| formula | system | method | remark | volume of migration, defined as +∂E_m/∂p [Å3] | dE_m/dε for in-plane biaxial strain, (001) plane (ε > 0 in tension) [meV/%] | lower limit over orientations of the slope of hopping barrier versus tensile strain, uniaxial loading along [100] [meV/%] | upper limit over orientations of the slope of hopping barrier versus tensile strain, uniaxial loading along [100] [meV/%] |
|---|---|---|---|---|---|---|---|
| AlN | migration of the Zn_Al–V_Al pair, path: the lowest for long-range travel within one plane, charge -4 | HSE06 | the pair may not be bound; a rival form or path lies close; not checked against measurements | -1.9 | 93 | -32 | 131 |